Calculated properties

Task: estimate the the study of adsorption in HSE06+D4 (starting from r2SCAN's structures) result for the (010) surface of LaYO2(O2) [Cm].
Answer: HSE06-D4 E_ad of H -1.12 eV

Q: What does the study of adsorption in HSE06+D4 (starting from r2SCAN's structures) give for the (11-21) surface of ZrOsGe [P-62m]?
A: The HSE06-D4 E_ad of H is -1.51 eV.

Q: What does the study of adsorption in HSE06+D4 (starting from r2SCAN's structures) give for the Zr₃GeAs₅(0 0 1) surface [#6]?
A: The HSE06-D4 E_ad of H is -0.26 eV, the HSE06-D4 E_ad of S is -1.71 eV and the difference in adsorption energies ΔE_ads(H) − ΔE_ads(S) from D4-corrected HSE06 is 1.45 eV.

Task: estimate the the study of adsorption in HSE06+D4 (starting from r2SCAN's structures) result for the (121) surface of Ti3IrN [Imma].
Answer: HSE06-D4 E_ad of H -0.86 eV

Task: estimate the the study of adsorption in HSE06+D4 (starting from r2SCAN's structures) result for the Zn₂K₃O₄(1 0 0) surface [#15].
Answer: HSE06-D4 E_ad of H -2.57 eV

Q: What does the study of adsorption in HSE06+D4 (starting from r2SCAN's structures) give for the (110) surface of β-Y2Si2O7 [C2/m]?
A: The HSE06-D4 E_ad of H is 1.838 eV.

Task: estimate the the study of adsorption in HSE06+D4 (starting from r2SCAN's structures) result for the MoTaB₃(1 3 1) surface [#63].
Answer: HSE06-D4 E_ad of H -0.44 eV, HSE06-D4 E_ad of S -2.35 eV and difference in adsorption energies ΔE_ads(H) − ΔE_ads(S) from D4-corrected HSE06 1.91 eV

Q: What does the study of adsorption in HSE06+D4 (starting from r2SCAN's structures) give for the FeInB₂O₆(10-14) surface [#148]?
A: The HSE06-D4 E_ad of H is -0.98 eV.

Q: What does the study of adsorption in HSE06+D4 (starting from r2SCAN's structures) give for the GaTa₄B(1 0 0) surface [#124]?
A: The HSE06-D4 E_ad of H is -1.22 eV.

Task: estimate the the study of adsorption in HSE06+D4 (starting from r2SCAN's structures) result for the 2H-CuYO₂(10-10) surface.
Answer: HSE06-D4 E_ad of H 0.89 eV

Task: estimate the the study of adsorption in HSE06+D4 (starting from r2SCAN+rVV10's structures) result for the InMgAgSe₃(0 1 0) surface [#8] (remark: at this coverage).
Answer: HSE06-D4 E_ad of H 1.16 eV

Q: What does the study of adsorption in HSE06+D4 (starting from r2SCAN's structures) give for the B2 CuPd(1 1 0) surface [#221]?
A: The HSE06-D4 E_ad of H is -0.75 eV, the CO adsorption energy (HSE06+D4) is -1.91 eV and the E_ads(H) − E_ads(CO) (HSE06+D4) is 1.15 eV.

Task: estimate the the study of adsorption in HSE06+D4 (starting from r2SCAN's structures) result for the Cu₆La(1 1 0) surface [#14].
Answer: HSE06-D4 E_ad of H -0.64 eV

Q: What does the study of adsorption in HSE06+D4 (starting from r2SCAN's structures) give for the Ni₅ThSi₃(1 0 0) surface [#62]?
A: The HSE06-D4 E_ad of H is -0.83 eV, the CO adsorption energy (HSE06+D4) is -2.059 eV and the E_ads(H) − E_ads(CO) (HSE06+D4) is 1.23 eV.

Q: What does the study of adsorption in HSE06+D4 (starting from r2SCAN's structures) give for the (001) surface of Zr3S4 [C2/m]?
A: The HSE06-D4 E_ad of H is 0.32 eV.

Task: estimate the the study of adsorption in HSE06+D4 (starting from r2SCAN's structures) result for the zircon VScO₄(1 0 0) surface.
Answer: HSE06-D4 E_ad of H -0.37 eV

Task: estimate the the study of adsorption in HSE06+D4 (starting from r2SCAN's structures) result for the Rh₃ZrB(1 0 0) surface [#221].
Answer: HSE06-D4 E_ad of H -0.70 eV

Q: What does the study of adsorption in HSE06+D4 (starting from r2SCAN+rVV10's structures) give for the HfCu₄Te₄(1 0 1) surface [#121] (remark: at this coverage)?
A: The HSE06-D4 E_ad of H is 0.80 eV.

Task: estimate the the study of adsorption in HSE06+D4 (starting from r2SCAN's structures) result for the H-phase AlTi₂N(10-10) surface.
Answer: HSE06-D4 E_ad of H -0.95 eV, OH adsorption energy (HSE06+D4) -1.94 eV and E_ads(H) − E_ads(OH) (HSE06+D4) 0.99 eV

Task: estimate the the study of adsorption in HSE06+D4 (starting from r2SCAN's structures) result for the (210) surface of TaNiAs [Pnma].
Answer: HSE06-D4 E_ad of H -0.91 eV

Task: estimate the the study of adsorption in HSE06+D4 (starting from r2SCAN's structures) result for the CuYSb₂(1 1 2) surface [#129].
Answer: HSE06-D4 E_ad of H -0.18 eV

Task: estimate the the study of adsorption in HSE06+D4 (starting from r2SCAN's structures) result for the Chevrel-phase Mo₆DySe₈(11-20) surface.
Answer: HSE06-D4 E_ad of H -0.05 eV

Q: What does the study of adsorption in HSE06+D4 (starting from r2SCAN's structures) give for the MoB(1 1 2) surface [#141]?
A: The HSE06-D4 E_ad of H is -0.39 eV.

Q: What does the study of adsorption in HSE06+D4 (starting from r2SCAN+rVV10's structures) give for the Zn₃Cu₂Ba(11-21) surface [#191]?
A: The HSE06-D4 E_ad of H is -0.34 eV.

Q: What does the study of adsorption in HSE06+D4 (starting from r2SCAN+rVV10's structures) give for the (101) surface of Cu2GeTe3 [Imm2] (remark: on one of two sides that nearly tie)?
A: The HSE06-D4 E_ad of H is -0.28 eV.

Task: estimate the the study of adsorption in HSE06+D4 (starting from r2SCAN's structures) result for the BiCu₂Y₅(0 0 1) surface [#140].
Answer: HSE06-D4 E_ad of H -1.12 eV, CH₃ adsorption energy (HSE06+D4) -0.22 eV and E_ads(H) − E_ads(CH₃) (HSE06+D4) -0.90 eV

Q: What does the study of adsorption in HSE06+D4 (starting from r2SCAN's structures) give for the (001) surface of TiNb4C4 [I4/m]?
A: The HSE06-D4 E_ad of H is -0.98 eV.

Q: What does the study of adsorption in HSE06+D4 (starting from r2SCAN's structures) give for the Sn₂AlCo₂(0001) surface [#164]?
A: The HSE06-D4 E_ad of H is -0.16 eV, the CO adsorption energy (HSE06+D4) is -1.23 eV and the E_ads(H) − E_ads(CO) (HSE06+D4) is 1.07 eV.

Q: What does the study of adsorption in HSE06+D4 (starting from r2SCAN's structures) give for the TaZr₃C₄(1 0 0) surface [#221]?
A: The HSE06-D4 E_ad of H is -0.52 eV.

Q: What does the study of adsorption in HSE06+D4 (starting from r2SCAN+rVV10's structures) give for the CdHgTeSe(11-20) surface [#160] (remark: at this coverage)?
A: The HSE06-D4 E_ad of H is 1.21 eV.

Task: estimate the the study of adsorption in HSE06+D4 (starting from r2SCAN's structures) result for the (01-12) surface of Sc3Hf5N8 [R-3m] (remark: on one of two sides that nearly tie).
Answer: HSE06-D4 E_ad of H -0.63 eV, HSE06-D4 E_ad of S -1.87 eV and difference in adsorption energies ΔE_ads(H) − ΔE_ads(S) from D4-corrected HSE06 1.24 eV

Q: What does the study of adsorption in HSE06+D4 (starting from r2SCAN's structures) give for the (10-17) surface of PtCu6 [R-3m]?
A: The HSE06-D4 E_ad of H is -0.50 eV, the CO adsorption energy (HSE06+D4) is -1.89 eV and the E_ads(H) − E_ads(CO) (HSE06+D4) is 1.38 eV.